First-principles data

Q: What does DFT-PBEsol give for Gd₂Co₂Si₃Ge₃ [C2]?
A: The average DOS within approximately ±0.4 eV of the Fermi level is 0.400 states/eV per atom, the spin polarization near the Fermi level is -19.66 %, the modulus of rigidity (Hill average) is 66.02 GPa, the Young's modulus (Voigt–Reuss–Hill average) is 167.3 GPa, the maximum phonon frequency at Γ (simulation cell) is 414.1 cm⁻¹ and the largest atomic spin magnetic moment is 6.920 μB.

Q: What does r²SCAN+SOC give for Zr₅NbC₂N₄ [P6̄m2]?
A: The average DOS within approximately ±0.4 eV of the Fermi level is 0.238 states/eV per atom.

Task: estimate the DFT-r2SCAN result for W₃PN₂ [R32].
Answer: average DOS within approximately ±0.4 eV of the Fermi level 0.541 states/eV per atom

Task: estimate the DFT-r2SCAN result for Ta₂Rh₂In [I4/mmm].
Answer: average DOS within approximately ±0.4 eV of the Fermi level 0.622 states/eV per atom

Task: estimate the r²SCAN+D3(BJ) result for BaZn₂AgGa [I4mm].
Answer: average DOS within approximately ±0.4 eV of the Fermi level 0.474 states/eV per atom and mixing energy relative to BaZn₃Ga and BaAg₃Ga in the I4mm structure -4.759 meV atom⁻¹

Q: What does optB86b-vdW give for Mg₂CoAl₃ [P6₃/mmc]?
A: The average DOS within approximately ±0.4 eV of the Fermi level is 0.511 states/eV per atom.

Q: What does DFT-PBEsol give for CdGaBiTe₂Se₂ [C2]?
A: The average DOS within approximately ±0.4 eV of the Fermi level is 0.285 states/eV per atom, the modulus of rigidity (Hill average) is 11.02 GPa, the Young's modulus (Voigt–Reuss–Hill average) is 29.87 GPa, the maximum phonon frequency at Γ (simulation cell) is 189.2 cm⁻¹, the ν_VRH is 0.355 and the vL (polycrystal) is 2.653 km/s.

Task: estimate the optB88-vdW result for HfTiIr₆ [Fm3̄m].
Answer: average DOS within approximately ±0.4 eV of the Fermi level 0.760 states/eV per atom and maximum phonon frequency at Γ (simulation cell) 211.1 cm⁻¹

Q: What does DFT-PBEsol give for TiNb₂Al₉ [Fmmm] (at 5 GPa)?
A: The average DOS within approximately ±0.4 eV of the Fermi level is 0.277 states/eV per atom.

Task: estimate the DFT-PBEsol result for Ga₂AlN₂As [P3m1] (at 4 GPa).
Answer: average DOS within approximately ±0.4 eV of the Fermi level 0.144 states/eV per atom

Q: What does DFT-HSE06 give for Al₅NP₃Sb [Cm]?
A: The average DOS within approximately ±0.4 eV of the Fermi level is 0.043 states/eV per atom.

Task: estimate the DFT-PBEsol result for TiRhAg2Al8 [P422] (on the lattice of TiRhCu2Al8).
Answer: average DOS within approximately ±0.4 eV of the Fermi level 0.464 states/eV per atom

Q: What does HISS give for VCrPt₄ [Pmmm]?
A: The average DOS within approximately ±0.4 eV of the Fermi level is 0.410 states/eV per atom, the spin polarization near the Fermi level is 20.09 % and the largest atomic spin magnetic moment is 3.653 μB.

Task: estimate the v2-sregTM result for Ta₂Nb₃HfC₆ [P3m1] (on the lattice of Ta2Nb3VC6).
Answer: average DOS within approximately ±0.4 eV of the Fermi level 0.306 states/eV per atom

Task: estimate the HISS+SOC result for Ta₃P₅ [Cmcm] (-1.5% biaxial strain in the (010) plane).
Answer: average DOS within approximately ±0.4 eV of the Fermi level 0.409 states/eV per atom, elastic strain energy 4.205 meV atom⁻¹ and mean in-plane stress (negative in compression) -2.533 GPa

Q: What does DFT-PBEsol give for Ta₉Sn₂Pb [C2/m]?
A: The average DOS within approximately ±0.4 eV of the Fermi level is 0.695 states/eV per atom, the maximum phonon frequency at Γ (simulation cell) is 210.2 cm⁻¹ and the mixing energy relative to Ta₃Sn and Ta₃Pb in the P4/mmm structure is -0.112 meV atom⁻¹.